Simulation summary

Task: estimate the transition-state theory on PBEsol result for a single Nb atom adsorbed at a close-packed step of V(110) (remark: the same calculation in r2SCAN+rVV10 missed its lab check on barriers).
Answer: terrace site-to-site jump frequency per path at 25 °C 8.5e+09 s⁻¹, terrace site-to-site jump frequency per path at 100 °C 2.5e+10 s⁻¹ and terrace site-to-site jump frequency per path at 250 °C 8.8e+10 s⁻¹

Q: What does transition-state theory on RPBE give for a single Ta adatom at a close-packed step of fcc Co(100) (remark: the same calculation in r2SCAN+rVV10 missed its lab check on barriers; the adatom is metastable, as it's lower once it enters or rearranges the surface)?
A: The terrace site-to-site jump frequency per path at 25 °C is 0.28 s⁻¹, the terrace site-to-site jump frequency per path at 100 °C is 100 s⁻¹, the terrace site-to-site jump frequency per path at 250 °C is 86000 s⁻¹ and the terrace site-to-site jump frequency per path at 400 °C is 3.6e+06 s⁻¹.